L12 LaSn3 in Pm-3m was studied in r2SCAN, where its theoretical density equals 7.43 g/cm3, its signed distance to the hull of all other phases (positive above) equals 3 meV per atom, its cohesive energy E_c equals 3.99 eV per atom and its electronic DOS g(E_F) equals 0.71 per eV per atom. TlPt2S3 in R-3m was studied in r²SCAN+rVV10, where its formation energy from the elements equals -0.5 eV per atom. LiCaSi2 in Pnma was studied in r²SCAN+rVV10, from the Fermi surface, where its ⟨ħω_p⟩ equals 2.91 eV. Within r²SCAN+rVV10, ReTe2 in P21/c is found to have a theoretical density of 10.63 g/cm3, a signed distance to the hull of all other phases (positive above) of 136 meV per atom and a cohesive energy E_c of 4.37 eV per atom. Experimentally, ReTe2 (orthorhombic, Pbca) has a density of 9.712 g/cm³ (calculated from lattice constants).